crystal & symmetry & case & method & remark & E$_m$ in the (001) plane [eV] & upper-bound activation energy for migration in three dimensions [eV] & peak energy of the highest impurity–vacancy exchange step, measured from the most strongly bound impurity–vacancy pair [eV] \\
\hline
molybdenum monocarbide & P-6m2, no. 187 & Sn diffusion by exchange with a vacancy, substitutional on the C site, paired with V_C & DFT-r2SCAN & not checked against measurements; an upper bound; activation energies built on it missed their lab check & 3.01 & 4.71 & 2.75 \\